Crystal, Case, Theory, dNN(Co–O) at q = +3 [Å], dNN(Co–O) at q = +1 [Å], dNN(Co–O) at q = 0 [Å], dNN(Co–O) at q = -1 [Å], dNN(Co–O) at q = -3 [Å]
hafnon (hafnium silicate), interstitial Co (Co_i), r²SCAN, 1.88, 1.97, 1.91, 1.90, 1.93